Computed values

* Hg3ZnSe4 (R3m), +1% biaxial strain in the (11-20) plane: r2SCAN+D4 E(ε) − E(0) 1.387 meV atom⁻¹, mean in-plane stress (negative in compression) 0.813 GPa
* Fr4ZnSb2 (R-3m): HISS+SOC (remark: without LO-TO splitting) top zone-centre optical mode 279 cm⁻¹
* sodium strontium lead bromide (Na2SrPbBr6) (R3, rhombohedral): hybrid DFT (HSE06) calculated energy gap 4.8 eV
* In2Ga4P3As3 (P3m1): PET-OMat-S (machine-learned potential) enthalpy of formation -0.3 eV per atom